Ba2RhGa2 (C2/m) | DFT (r2SCAN) | mean Bader charge (Ba): 1.10 e | mean Bader charge (Rh): -1.19 e | mean Bader charge (Ga): -0.50 e
NiIr4 (I4/m) | DFT (r2SCAN) | interband ε2 (0.5 eV): 156 | interband ε2 (0.75 eV): 120 | interband ε2 (1 eV): 95 | interband ε2 (1.25 eV): 71 | interband ε2 (1.5 eV): 66 | interband ε2 (2 eV): 43